DFT results

[LAK on r2SCAN geometries] low-density amorphous InGaZnO4 (4.75 g/cm³), O atom (bonded to 2 In and 2 Zn at 1.97 to 2.34 Å), quenched, defect-free, sample ID 3 (remark: such values missed their lab check; a learned potential made the glass): C_Q(¹⁷O) = -2.76 MHz